Simulation summary

We ran r2SCAN meta-GGA on F occupying the oxygen site in amorphous 1:1:2 In-Ga-Zn oxide (charge -1, as a fluoride ion, with two electrons trapped near it, with F bonded to Zn at 1.96 Å, In at 2.14 Å) (remark: a learned potential made the glass) and found that its highest harmonic wavenumber of the defect's atoms, with the host held is 413 cm-1 and its Bader charge of that F is -0.80 e.

We ran r2SCAN meta-GGA on F interstitial in amorphous InGaZnO<sub>4</sub> (charge: -1, species: fluoride, F neighbors: Ga 1.93 Å, In 2.13 Å) (remark: a learned potential made the glass) and found that its highest harmonic wavenumber of the defect's atoms, with the host held is 395 cm-1 and its Bader charge of that F is -0.77 e.